Simulation summary

| Formula | Symmetry | System | Theory | Remark | Result |
|---|---|---|---|---|---|
| alpha-quartz SiO₂ | #154 | tin dopant on a silicon site complexed with a hafnium dopant on a silicon site, charge -1, spin 1/2, about C1 symmetry, nucleus: O with 1 Si at 1.59 Å and 1 Sn at 2.06 Å, 2.06 Å from the atom with the most spin | HSE06 hybrid DFT | a lower, rearranged state exists | ¹⁷O isotropic hyperfine coupling constant -96.5 MHz; anisotropic ¹⁷O hyperfine coupling constant b (A∥ = a + 2b) -28.9 MHz; ¹⁷O NQCC 4.07 MHz; η 0.51; spin density integrated over the atom's Voronoi cell 0.173 electrons; spin-up minus spin-down s occupation in the atom's PAW sphere 0.012 electrons |
| HfZrO4 | Pc | Cr on Hf's site, polar orthorhombic phase, Hf and Zr in alternate (001) planes, charge +1, spin 1/2, about C1 symmetry, nucleus: O with 1 Cr at 1.61 Å, 1 Hf at 2.61 Å and 1 Zr at 2.70 Å, 1.61 Å from the atom with the most spin | PBEsol on HSE06 geometries | may be spin-contaminated | ¹⁷O isotropic hyperfine coupling constant 5.21 MHz; anisotropic ¹⁷O hyperfine coupling constant b (A∥ = a + 2b) -5.64 MHz; ¹⁷O NQCC 1.15 MHz; spin density integrated over the atom's Voronoi cell -0.101 electrons |
| alpha-Al₂O₃ | #167 | interstitial oxygen complexed with a lanthanum dopant on an aluminum site, charge -1, spin 1/2, about C1 symmetry, nucleus: O with 2 Al at 1.85 Å, 1 O at 1.87 Å and 1 La at 2.44 Å, part of the defect and with the most spin | HSE06 hybrid DFT | this charge is never the stable one | ¹⁷O isotropic hyperfine coupling constant -66.9 MHz; anisotropic ¹⁷O hyperfine coupling constant b (A∥ = a + 2b) -88.8 MHz; ¹⁷O NQCC -6.42 MHz; η 0.50; spin density integrated over the atom's Voronoi cell 0.500 electrons; spin-up minus spin-down s occupation in the atom's PAW sphere 0.011 electrons |
| hexagonal La₂O₃ | #164 | vacancy on the oxygen sublattice complexed with a hafnium dopant on a lanthanum site, charge -2, spin 3/2, on the O site with 4 La at a mean 2.39 Å, about C3v symmetry, nucleus: O with 4 La at 2.35 to 2.48 Å, 5.89 Å from the atom with the most spin | DD-PBE0 on HSE06 geometries | the ground state is unsure | ¹⁷O isotropic hyperfine coupling constant -2.21 MHz; anisotropic ¹⁷O hyperfine coupling constant b (A∥ = a + 2b) -0.23 MHz; ¹⁷O NQCC -0.68 MHz; spin density integrated over the atom's Voronoi cell 0.006 electrons |